Calculated properties

formula, system, functional, remark, result
"hydroxylated wurtzite ZnO(101̄0) with 3.0 terminal OH, 3.0 bridging OH and 3.0 H₂O per nm²", "reaction O-H* + SiCl4 → O-SiCl3* + HCl (first ligand exchange), 1.34 nm² cell", ωB97M-V//r²SCAN+rVV10, not checked against measurements; a surface atom is also pulled from its site, reaction energy from separated reactants to separated products 0.35 eV; desorption energy E_des (gaseous product) 0.45 eV
chlorinated α-Al₂O₃(0001) bearing 5.1 nm⁻² terminal Cl and 5.1 nm⁻² bridging OH, "reaction O-H* + BCl3 → O-BCl2* + HCl (first ligand exchange), 1.37 nm² cell", HSE06-D3(BJ)//r²SCAN+rVV10, not checked against measurements; other bonds change too, "reaction energy from separated reactants to separated products 0.85 eV; energy of the adsorbed products relative to the separated reactants, prior to desorption 0.69 eV; desorption energy of the gaseous byproduct 0.16 eV"
the reaction Ni(iPr-dad)* → Ni(CH3CH(CH3)NCHCHNC(CH3)CH3)* + H* on Ni/Si-terminated NiSi(010) (axes b < a < c), "iPr-dad: 1,4-diisopropyl-1,4-diazabutadiene", optB88-vdW//rev-vdW-DF2, this method puts whole depositions too far uphill; the surface itself rearranges, "surface reaction energy ΔE, each adsorbate in its own cell -0.25 eV"
step SiCl₂OCH(CH₃)₂* → CH₃CH(CH₃)O* + SiCl₂* on the (131) surface of C54-TiSi₂ (a < b < c) with Si/Ti termination, -, optB88-vdW//rev-vdW-DF2, not checked against measurements, "surface reaction energy ΔE, each adsorbate in its own cell -0.56 eV"
hydrogen-free a-SiOC containing 9 at.% carbon (Si₄₂C₁₀O₆₄ cell), "reaction Si-C + HCl → Si-Cl + H-C of one molecule with one Si-C bond, at one 1.89 Å bond picked as typical, with the attacked Si bonded to 2 O and 2 C, and the leaving C to 4 Si at angles of 82°, 112° and 120° to the bond", PBE0-D3(BJ) on r²SCAN+rVV10 geometries, the same calculation in r2SCAN+rVV10 missed its lab check on reaction energies; the glass is a bond-switching model, "net reaction energy E_rxn (reference: molecule in vacuum and empty glass matrix, negative values favorable) 1.04 eV"
the reaction Si2H6* + Cl* → SiH3SiH2* + HCl* on Ni-terminated δ-Ni2Si(100) (axes b < a < c) precovered with 5.7 Cl per nm², 1.05 nm² cell, RPBE//rev-vdW-DF2, "not checked against measurements; the layer rearranges into a higher form than its reference, and a lower one may exist; it may split as it lands; an adsorbed state may be short-lived; an adsorbate has partly split", "surface reaction energy ΔE, each adsorbate in its own cell 0.37 eV"
HfN(100) surface step HfNF₃(a) → HfF₃(a) + N(a) (Hf/N-terminated face), -, r²SCAN+rVV10//rev-vdW-DF2, this method puts whole depositions too far uphill, "surface reaction energy ΔE, each adsorbate in its own cell 2.71 eV"
elementary step MoF₂* + * → MoF* + F* on Mo₅Si₃(110) with Si termination, -, r²SCAN+rVV10//rev-vdW-DF2, this method puts whole depositions too far uphill, "surface reaction energy ΔE, each adsorbate in its own cell -0.46 eV"
BH₃(a) → BH₂(a) + H(a) on the Ir(111) surface with a preadsorbed chlorine density of 7.8 atoms/nm², 1.03 nm² cell, rev-vdW-DF2, "not checked against measurements; the layer rearranges into a higher form than its reference, and a lower one may exist; an adsorbed state may be short-lived; the search may have missed a lower arrangement of the layer", "surface reaction energy ΔE, each adsorbate in its own cell 0.12 eV"
reaction Al(MeCp)(CH3)2* → Al(MeCp)(CH3)* + CH3* on Al-terminated D023-ZrAl3(110), -, rev-vdW-DF2, this method puts whole depositions too far uphill, "surface reaction energy ΔE, each adsorbate in its own cell -0.08 eV"
N₂O(a) → N₂(a) + O(a) on the Ru(0001) surface with a preadsorbed chlorine density of 5.9 atoms/nm², 1.02 nm² cell, r²SCAN+rVV10//rev-vdW-DF2, not checked against measurements, "surface reaction energy ΔE, each adsorbate in its own cell -3.11 eV"
bond scission in SiF₃N(CH₃)₂* to give N(CH₃)₂* and SiF₃* on ZrSi₂(021) with Si termination (axis convention c < a < b), -, rev-vdW-DF2, not checked against measurements, "surface reaction energy ΔE, each adsorbate in its own cell -1.18 eV"